{"formula": "polar dissociation of an isolated Ge(SH)3 molecule to Ge(SH)2⁺ and SH⁻ by electron impact", "xc": "r²SCAN-D4//ωB97X-D3(BJ)", "remark": "not checked against measurements", "0 K thermochemical threshold energy [eV]": 8.08}
{"formula": "orthorhombic CdPt2Sr2", "sg": "#71", "case": "crystal structure from r²SCAN, cell edges a, b, c in order of increasing length", "xc": "HSE06 + Boltzmann transport with a constant mean free path", "remark": "the same calculation in r2SCAN missed its lab check; a component's sign depends on the scattering that is assumed", "ordinary RH (B ∥ a, B → 0, 295 K) [×10⁻¹⁰ m³/C]": -0.210, "ordinary low-field Hall coefficient RH for B ∥ b at 295 K (negative for electrons) [×10⁻¹⁰ m³/C]": -1.33, "low-field ordinary Hall coefficient RH at 295 K for B ∥ c [×10⁻¹⁰ m³/C]": -0.742, "295 K ordinary Hall coeff. (low field, avg. over directions, − for electrons, + for holes) [×10⁻¹⁰ m³/C]": -0.761}
{"formula": "cyclo[CCCH2CH2CCCHCH]* → CCH2CH2CCCHCHC* on Ru(0001)", "xc": "rev-vdW-DF2", "remark": "this method missed its lab check", "energy barrier for the surface reaction from the adsorbed initial state [eV]": 0.52}
{"formula": "Si-O scission by HF(aq) + H3O⁺(aq) in Si(OH)3-OSn(OH)3 (Sn silicate cluster)", "case": "extra explicit H2O: 3, etchant: 1 mol/L, preassociated, mechanism: associative", "xc": "r²SCAN-D4/SMD//B3LYP-D4", "remark": "this method missed its lab check; the metal has fewer neighbors than in many solids, so may react far more easily than its film; the metal may hold too few waters; forms with a further bridge, which can be much lower, were left out", "ΔG‡(25 °C, largest rise from reactants or any earlier minimum) [kJ/mol]": 43.4, "log10 of the Eyring rate constant per bond (s⁻¹) at 25 °C and 1 M preassociated etchant": 5.2}
{"formula": "a-Ta2O5 (4.7 OH/nm²)", "case": "reaction O-H* + HfCl4 → O-HfCl3* + HCl at a full inhibitor layer of ethanol (bound by EtOH + OH* → C2H5O* + H2O; 4.7 per nm²), less one molecule per cell,, A = 1.27 nm², P = 10 Pa", "xc": "transition-state theory on r²SCAN+rVV10", "remark": "not checked against measurements; one patch of a glass that a learned potential made; the slab has a lower form; with estimated vibrations", "base-10 logarithm of the per-site net rate in s⁻¹ at 150 °C, assuming no competing reactions": 4.2, "base-10 logarithm of the per-site net rate in s⁻¹ at 250 °C, assuming no competing reactions": 4.1, "base-10 logarithm of the per-site net rate in s⁻¹ at 350 °C, assuming no competing reactions": 4.1}
{"formula": "the gas-phase dissociation AlMe2Br → AlMe2 + Br", "xc": "r²SCAN-D4//ωB97X-D3(BJ)", "remark": "not checked against measurements", "bond dissociation energy at 0 K [eV]": 4.53}
{"formula": "the reaction Si(CH3)(OCH(CH2N(CH3)2)(CH3))* → dmap* + SiCH3* on Cu(111)", "case": "dmap: 1-dimethylamino-2-propoxide", "xc": "r²SCAN+rVV10//rev-vdW-DF2", "remark": "the same calculation in rev-vdW-DF2 missed its lab check", "energy barrier for the surface reaction from the adsorbed initial state [eV]": 1.21}
{"formula": "the Σ17 (410)[001] symmetric tilt grain boundary in rock-salt ZrN", "xc": "DFT-r2SCAN", "radius of the largest interstitial hole, to the nearest nucleus [angstrom]": 2.90}